First-principles data

We ran r²SCAN on ScAmO3 in Pnma, no. 62 and found that its electron density-of-states effective mass is 11 mₑ, its conduction band effective density of states Nc at 300 K is 9.1e+20 cm^-3, its gap to the next-higher conduction band in the same spin channel is 0.00 eV, its energy distance to the bottom of the conduction band of opposite spin is 2.17 eV, its hole effective mass is 3.8 mₑ and its valence-band density-of-states effective mass is 2.2 mₑ.

When Ag2BeGeSe4 in I-4, no. 82 is calculated with r²SCAN shifted to the HSE06 gap, the theoretical absorption onset relative to the band gap is 0.14 eV, the lowest photon energy with direct absorption coefficient α_dir ≥ 10 μm⁻¹ is 2.53 eV, the optical absorption coefficient for vertical transitions at a wavelength of 589 nm is 3.2 per μm and the ideal PCE at 0.5 μm absorber thickness (direct transitions only) is 24.5 %.

When La2PtCu2 in C2/m, no. 12 is calculated with r²SCAN, the unscreened Drude ħω_p is 2.93 eV, the minimum unscreened plasma energy over polarizations is 2.63 eV, the lowest plasmon energy is 11.56 eV, the −ε′/ε″ (633 nm) is 0.47, the solar absorptance αs (opaque) is 41 % and the visible light transmittance of a 10 nm film is 39 %.

When Na2PbMnBr8 in P2/m, no. 10 is calculated with HSE, the maximum absolute local magnetic moment on Mn (atomic-sphere integration) is 3.98 μ_B, the maximum absolute local magnetic moment on Br (atomic-sphere integration) is 0.19 μ_B and the maximum absolute local magnetic moment on Pb (atomic-sphere integration) is 0.15 μ_B.

We ran r²SCAN+rVV10 on C16H9F4IN4O in P-1, no. 2 and found that its ΔE_hull is 389 meV per atom, its cohesive energy per atom is 5.09 eV atom⁻¹, its density ρ is 2.07 g/cc and its formation energy with SOC is -0.189 eV atom⁻¹.

When Mn3Ir in P4/mmm, no. 123 is calculated with r²SCAN, the mean Bader charge on manganese atoms is 0.42 e and the mean Bader charge on iridium atoms is -1.27 e.

When Zr4AlSnN2 in P-6m2, no. 187 is calculated with r²SCAN, the lightness (L*) is 78, the CIELAB red-green coordinate a* is -2, the b* is -2 and the CIE 1976 a,b chroma is 3.

We ran r²SCAN on BaMg11 in I41/amd, no. 141 and found that its absorption cross section per particle volume (C_abs/V) for a small sphere immersed in water, 400 to 700 nm is 9.9 μm²/μm³ and its absorption cross section per particle volume (C_abs/V) for a small sphere immersed in water, 700 to 1350 nm is 2.2 μm²/μm³.

When Ba3Co2RuO9 in Cm, no. 8 is calculated with r²SCAN+U, the me* along a is 16 mₑ and the conduction-band effective mass along b is 43 mₑ.

When Co21B6Sb2 in Fm-3m, no. 225 is calculated with r²SCAN, the density ρ is 8.87 g/cc.

When Ba2MgPd3As4 in P-4m2, no. 115 is calculated with r²SCAN, the C11 is 126 GPa, the C12 is 50.3 GPa, the C13 is 56.7 GPa, the C33 is 111 GPa, the C44 is 48.0 GPa and the C66 is 27.4 GPa.

We ran r²SCAN on LaSc2Ag2 in P4/mbm, no. 127 and found that its rigidity modulus is 24.4 GPa, its Young's modulus is 65.1 GPa, its Poisson's ratio is 0.33, its density ρ is 6.49 g/cc, its modulus of hydrostatic compression is 65.0 GPa and its elastic anisotropy index Aᵁ is 0.97.

When C8H8INO in P21/c, no. 14 is calculated with r²SCAN+rVV10, the ⟨V_Bader⟩(C) is 10.1 Å^3, the ⟨V_Bader⟩(H) is 6.1 Å^3, the ⟨V_Bader⟩(O) is 17.6 Å^3, the ⟨V_Bader⟩(N) is 13.5 Å^3 and the ⟨V_Bader⟩(I) is 48.5 Å^3.

We ran r²SCAN+rVV10 on RbHg2BSe4 in I222, no. 23 and found that its electron density-of-states effective mass is 0.17 mₑ, its conduction band effective density of states Nc at 300 K is 1.8e+18 cm^-3, its CB1–CB2 separation is 3.22 eV, its hole effective mass is 1.3 mₑ, its valence-band density-of-states effective mass is 1.3 mₑ and its effective DOS Nv (T = 300 K) is 3.6e+19 cm^-3.

When Na2ThPuF8 in I-4m2, no. 119 is calculated with r²SCAN+U, the m(Th) is 0.07 μ_B and the m(Pu) is 5.16 μ_B.

We ran r²SCAN+rVV10 on Ba2Mn2Sb2O in P63/mmc, no. 194 and found that its number of electrons in occupied 5p states per Ba atom is 6.0, its centroid of the occupied Ba 5p PDOS (E_VBM = 0) is -12.95 eV, its number of electrons in occupied 3d states per Mn atom is 5.4, its centroid of the occupied Mn 3d PDOS (E_VBM = 0) is -2.87 eV, its number of electrons in occupied 5s states per Sb atom is 1.7 and its centroid of the occupied Sb 5s PDOS (E_VBM = 0) is -8.48 eV.